DFT results

formula & space group & functional & remark & E$_{f}$ [eV per atom] \\
\hline
SrAuP & P-6m2 & hybrid DFT (HSE06) & doubtful: it includes the strain energy of another functional's geometry & -0.95 \\